At the HSEsol level, Zr3Bi2As (Cmcm) shows a calculated E_gap of 0.00 eV.
At the r²SCAN level, Sr2IrH5 (I4mm, #107) (remark: doubtful) shows an effective mass of electrons of 0.95 m₀.